- carborundum (SiC) (space group No. 156), -1.2% (10$\bar{1}$0) biaxial strain: PET-MAD-S 1.6 (machine-learned potential) total energy per atom referenced to zero strain 4.972 meV per atom, direction-averaged in-plane stress σ$_{ip}$ (positive for tension) -6.412 GPa